| Formula | Space group | Method | Remark | Result |
|---|---|---|---|---|
| U3Ru4P4 | Immm | r²SCAN | - | largest atomic moment 1.97 μB; magnetisation 0.00 T; size of the spin polarisation at Fermi level 0.00 %; lead of parallel spins over the best other order -31 meV per magnetic atom |
| AuSmAs2 | Pnma, No. 62 | r²SCAN | 4f moments left out | magnetic moment 0.00 μB/atom |
| PdZr2Sb3 | P-4m2, No. 115 | r²SCAN | - | volume 22.5 Å³/atom |
| Ba2CuAs2O8 | C2/m, No. 12 | HSE06, on the structure from r2SCAN, of the electrons alone, at long wavelengths | - | birefringence 0.069; refractive index 1.677 |
| SnSe3 | P2_1/m, No. 11 | r2SCAN+rVV10, at 300 K with vibrations | - | volume at 300 K with vibrations by r2SCAN 27.82 Å³ per atom |
| WZrLi2O6 | R3, No. 146 | GGA-PBEsol | - | least principal strain coefficient in a field along the polar axis -1.0 pC/N; largest coupling of a shear thickness vibration 21.5 %; largest transverse coefficient e31,f of a clamped film 2.34 C/m²; largest harvesting figure e31,f²/ε 14.7 GPa |
| BaTeS3 | Pnma, No. 62 | HSE | - | calculated band gap 2.68 eV |
| MgZn2-type Ru2Tm | - | a calculation of the electrons' pair interaction (RPA screening on LDA's bands, with Morel-Anderson retardation) | - | Coulomb repulsion μ* for phonons of 25 meV 0.13 |
| orthorhombic magnesium tin nitride | - | r²SCAN | - | volume 13.9 Å³/atom |
| Fe3Co | P4/mmm | r²SCAN | - | ratio of the second-greatest to the greatest of the three principal plasma energies 0.95; share of sunlight that a flat surface absorbs 38 %; transmittance of daylight through a film 10 nm thick 24 %; plasmonic quality −ε1/ε2 at 250 nm 0.99; reflectance at 250 nm 62 %; contrast of the reflectance between polarisations at 250 nm 1 points |
| Mg3ZnSe4 | Pmn21 | HSE | - | calculated least direct gap 3.39 eV |
| Ga2PbO4 | Ama2, No. 40 | HSE | - | calculated least direct gap 4.86 eV; calculated band gap with spin-orbit coupling 4.56 eV; density 6.33 g/cm³; energy above competing phases -18 meV/atom |